Computed values

crystal  symmetry  case  measured  theory  result
Ca4Mg4Fe3H22  P-43m  -  -  r2SCAN  formation energy per atom -0.47 eV atom⁻¹
LuInS2  R-3m, rhombohedral  -  -  r2SCAN+rVV10  formation energy per atom -1.58 eV atom⁻¹
TaNbC2  R-3m  -  -  r2SCAN  total magnetic moment per atom 0.00 μB/atom
(100) LaRh2P2 surface  P4/nmm, tetragonal  -  -  learned potential, on a structure that it relaxed and DFT didn't  hydrogen adatom adsorption energy Ead predicted by an ML potential on its own relaxed structure -0.41 eV; energy of adsorption of CH3 from a machine-learning force field (MLFF) at the MLFF-relaxed geometry 0.35 eV; ΔE_ads(H) − ΔE_ads(CH3) (MLIP energies, MLIP-relaxed geometry) -0.76 eV
ThRe2B2  Fddd, orthorhombic  -  -  r2SCAN  cell volume per atom 15.5 Å3/atom
Th2Pt4B4C2H  Cm, monoclinic  spin polarisation off  -  r2SCAN  density 13.39 g/cm³; atomization energy per atom 6.47 eV atom⁻¹; density of states at the Fermi level 0.39 per eV per atom
Si: silicon with 1 C and 2 Si added, structure 5b0747  -  -  -  Ours   (PBEsol)  energy relative to the initial configuration 1.08 eV
TlIF6  R-3  (11-20) surface, atoms: as cut, against: CdTe  -  band alignment (HSE06, as a correction to r2SCAN+rVV10)  HSE06 CBO vs. CdTe 0.28 eV; Ev(CdTe) − Ev at the HSE06 level 2.7 eV; lower of the HSE06 electron and hole injection barriers from CdTe 0.28 eV
SmNi4Sb  Cmmm, orthorhombic  -  -  PBEsol  density 9.38 g/cm³; density of states at the Fermi level 0.78 per eV per atom
AlB2-type ScB2  -  -  density 3.67 g/cm³ (hexagonal)  PBE  density 3.67 g/cm³; energy above the convex hull of competing phases -448 meV per atom; atomization energy per atom 6.38 eV atom⁻¹; density of states at the Fermi level 0.32 per eV per atom
PaAu2Pb  Fm-3m, cubic  -  -  PBE  cell volume per atom 23.0 Å3/atom
cubic Pb2Sb2O7  -  -  -  r2SCAN  total magnetic moment per atom 0.02 μB/atom
SrAgSF  P4/nmm, tetragonal  -  -  r2SCAN, from the elastic constants  polycrystalline P-wave velocity VP 4.44 km/s; transverse elastic wave velocity vt of the polycrystalline material 2.42 km/s; ΘD (elastic) 300 K
full-Heusler Co2VSi  -  -  -  r2SCAN  minimum site-exchange energy of two unlike atoms 0.84 eV
ThNCl  P4/nmm  -  -  vdW-DF-cx  cell volume per atom 19.0 Å3/atom
BaRu2B2  Fddd, orthorhombic  -  -  r2SCAN  density 7.51 g/cm³; energy above the convex hull of competing phases 111 meV per atom; atomization energy per atom 5.65 eV atom⁻¹; density of states at the Fermi level 0.36 per eV per atom